## surface reaction (CH3)2NNH2* → N(CH3)2* + NH2* on the (0001) facet of Ru precovered with 0.6 p-cymene nm⁻², 1.59 nm² cell, cymene: p-cymene
RPBE//rev-vdW-DF2 results
remark: any barrier to entering the layer is left out
transition-state energy referenced to the vapor-phase reactant: 0.09 eV

## reaction Ru(chd)(CO)3* → Ru(CO)3* + chd* on Al-terminated RuAl(100) precovered with 1.2 chd per nm², 1.61 nm² cell, chd: 1,3-cyclohexadiene
rev-vdW-DF2 results
remark: this method missed its lab check on clean surfaces' barriers; a lower path may have been missed; any barrier to entering the layer is left out; DFT didn't follow the whole path
transition-state energy referenced to the vapor-phase reactant: -0.73 eV

## cleavage of adsorbed (CH3)3CNH2 to adsorbed (CH3)3CNH plus adsorbed H on Mo(110) precovered to 1.1 PhMe per nm², surface cell area 1.75 nm²
rev-vdW-DF2 results
remark: this method missed its lab check on clean surfaces' barriers; any barrier to entering the layer is left out
transition-state energy referenced to the vapor-phase reactant: -0.57 eV

## reaction Cu(hfac)(cod)* → Cu(CF3C(O)CC(CF3)O)(cod)* + H* on Al-terminated θ-CuAl2(001) precovered with 3.8 CH3 per nm², 1.83 nm² cell, cod: 1,5-cyclooctadiene, hfac: hexafluoroacetylacetonate
r²SCAN+rVV10//rev-vdW-DF2 results
remark: the same calculation in rev-vdW-DF2 missed its lab check on clean surfaces' barriers; the surface itself rearranges; the search may have missed a lower arrangement of the layer
transition-state energy referenced to the vapor-phase reactant: -1.12 eV

## reaction IrCp(CO)2* → Ir(cyclo[CCHCHCHCH])(CO)2* + H* on Ir(111) precovered with 5.6 CO per nm², surface cell area 1.61 nm²
optB88-vdW//rev-vdW-DF2 results
remark: the same calculation in rev-vdW-DF2 missed its lab check on clean surfaces' barriers
transition-state energy referenced to the vapor-phase reactant: -1.67 eV
change in apparent activation energy relative to the clean surface, both measured from the gas phase: 0.98 eV

## HCHO* dissociation to HCO* and H* on the Rh(111) surface with 1.9 preadsorbed EtCp ligands per nm², surface cell area 1.57 nm²
r²SCAN+rVV10//rev-vdW-DF2 results
remark: the same calculation in rev-vdW-DF2 missed its lab check on clean surfaces' barriers; any barrier to entering the layer is left out; the slab's lower magnetic state isn't used
transition-state energy referenced to the vapor-phase reactant: -1.21 eV

## reaction Ti(CH3)Cl3* → Ti(CH2)Cl3* + H* on Al-terminated γ-TiAl(110) precovered with 17.5 Al per nm², surface cell area 1.37 nm²
optB88-vdW//rev-vdW-DF2 results
remark: the same calculation in rev-vdW-DF2 missed its lab check on clean surfaces' barriers; DFT didn't follow the whole path
transition-state energy referenced to the vapor-phase reactant: -0.11 eV
change in apparent activation energy relative to the clean surface, both measured from the gas phase: 0.86 eV

## F loss from MoF6* to give MoF5* and F* on the Si-terminated (112) facet of tetragonal-phase MoSi2 already carrying 4.8 I adatoms per nm², surface cell area 1.24 nm²
r²SCAN+rVV10//rev-vdW-DF2 results
remark: the same calculation in rev-vdW-DF2 missed its lab check on clean surfaces' barriers; the surface itself rearranges; the layer rearranges into a higher form than its reference, and a lower one may exist; any barrier to entering the layer is left out
transition-state energy referenced to the vapor-phase reactant: -1.49 eV

## elementary step SiH2Cl2* → SiH2Cl* + Cl* on the Si termination of TaSi2(10-12) at 15.7 nm⁻² F precoverage, surface cell area 1.53 nm²
RPBE//rev-vdW-DF2 results
remark: the layer has a lower arrangement that the search missed; the surface itself rearranges; counts from the reactant's rearranged layer; the top may be too high, as its layer is in a higher form than the reactant's; the search may have missed a lower arrangement of the layer; may include a further rebuilding of the surface
transition-state energy referenced to the vapor-phase reactant: 3.93 eV

## SiHCl3* → SiCl3* + H* on the Si-terminated NbSi2(10-12) surface with 3.9 CH3O/nm² preadsorbed, surface cell area 1.53 nm²
RPBE//rev-vdW-DF2 results
remark: the saddle is mainly another motion than the bond's breaking
transition-state energy referenced to the vapor-phase reactant: 0.82 eV